First-principles data

| crystal | symmetry | system | functional | remark | result |
|---|---|---|---|---|---|
| trigonal ordered GaSe0.375S0.625 | P3m1, trigonal | neutral missing S atom (VS) (site 2 of 5), 48 atoms/cell | r2SCAN-L | - | computed largest gap near E_F 0.737 eV; computed E_gap (HOMO-LUMO) 0.737 eV |
| cubic MoCu3Se4 | P-43m, cubic | neutral antisite Se on the Mo sublattice (SeMo), 32 atoms per supercell, pure elements as reference | PBEsol | - | formation energy 1.84 eV |
| Ti2PdCu2Zn2 | R-3m | (10-11) surface, 3.6 Å film | HSE06 | doubtful | work function 3.54 eV |
| Co5GaAl4 | P4/mmm | (110) surface, 8.0 Å film | LDA | doubtful: it includes the strain energy of another functional's geometry | specific surface energy 2.42 J/m² |
| cubic K2NaCrH6 | Fm-3m, cubic | (110) slab, 11.4 Å thick layer | PBEsol | - | net magnetic moment μ 0.30 μB/atom |
| tetragonal AuO | I41/a, tetragonal | (110) slab, 7.2 Å thick layer | r²SCAN | - | ionisation energy 6.21 eV |
| monoclinic AgZnInTe3 | Cm, monoclinic | (010) slab, 8.9 Å thick layer | PET-OMat-S (machine-learned potential) | - | specific surface energy 0.20 J/m² |
| Pb7S3Se4 | C2/m | - | PBEsol | - | enthalpy of formation -0.54 eV atom⁻¹ |
| V8Au | I4/mmm | - | HSE06 | - | computed band gap 0.00 eV |
| Ca2Pt3PdAl4 | P-4m2 | neutral Pt vacancy (4-fold site), 40-atom cell, from the pure elements | r²SCAN | - | formation energy 2.37 eV |
| HfZn8 | I4/mmm | neutral Zn vacancy (next to 2 Hf and 10 Zn), 27-atom cell, Hf-rich | r²SCAN | - | formation energy 0.63 eV |
| HfAuCuIn | - | (110) surface slab, ca. 9 Å thick | r²SCAN | - | density of states N(E) averaged over approximately E_F ± 0.2 eV 0.432 states/eV per atom |
| TlF | Pmmn | (010) surface, 17.8 Å film | r²SCAN | - | ionisation energy 5.50 eV |
| chalcopyrite copper aluminum diselenide | - | Ni incorporated on the Cu sublattice (NiCu), Ni doping level: 25% | PBEsol | - | total spin moment per cell 1 μB; maximum site-projected spin moment 0.665 μB |
| monoclinic ordered Sc0.4In0.2Ga0.4N | C2/m, monoclinic | (001) slab, 9.9 Å thick layer | PBEsol | - | E_vac − E_CBM 4.58 eV |
| orthorhombic Cs2CaSe2 | Ibam, orthorhombic | - | PBEsol | without LO-TO splitting | highest phonon wavenumber at q = 0 (without LO–TO splitting) 272 cm⁻¹ |
| monoclinic MoTlOI4 | C2, monoclinic | freestanding sheet, 2L | PBEsol+DMFT | not the ground state | largest long-lived d-shell local moment in the paramagnetic state 0.929 μB; largest equal-time local magnetic moment of any d shell 1.793 μB |
| CaRu2BSnSi | P4mm | - | rSCAN | doubtful: it includes the strain energy of another functional's geometry | ΔE_mix vs. P4/mmm CaRu2BSi2 and P4/mmm CaRu2BSn2 -29.44 meV per atom |
| Y8Ge3SbTe4 | R-3m | neutral N interstitial, 32-atom cell, from the pure elements | r²SCAN | - | formation energy -0.43 eV |
| SrCaNI | R-3m | - | PET-OMat-S+D3(BJ) (machine-learned potential) | - | Hill shear modulus 30.09 GPa; Young's modulus (Voigt–Reuss–Hill average) 75.16 GPa; C11 98.10 GPa; C12 33.61 GPa; C13 24.00 GPa; C33 90.58 GPa |
| cubic CaYPt2 | Fm-3m, cubic | (110) slab, 12.1 Å thick layer | HSE06 | doubtful | density of states N(E) averaged over approximately E_F ± 0.2 eV 0.506 states/eV per atom |
| monoclinic ordered W0.5Mo0.5STe | Pm, monoclinic | - | r2SCAN+rVV10 | - | directionally averaged hole effective mass (harmonic mean) 1.127 m_e |
| orthorhombic Sc2LiAgHf2Se8 | Imm2, orthorhombic | - | HSE06 | - | mean atomic volume 24.7 Å^3/atom |
| trigonal ScTiSnN | P-3m1, trigonal | neutral missing Sc atom (VSc), 32 atoms/cell | HSE06 | - | density of states N(E) averaged over approximately E_F ± 0.4 eV 0.453 states/eV per atom |